| Compound | System | Method | Remark | Mean lateral stress (at the highest normal stress, tension positive) [GPa] |
|---|---|---|---|---|
| interstitial O at the Σ5 (210)[001] symmetric tilt grain boundary in fcc Cu | one O atom per 0.14 nm² of boundary, pulled along its normal at 0 K with the lateral lattice held, 30-site bicrystal 3.6 Å across at its narrowest with boundaries 12 Å apart | DFT (r2SCAN) | less sure, as a step didn't converge; a rearranged structure's, as it gave way in part first, so it may depend much on the loading steps | 8.9 |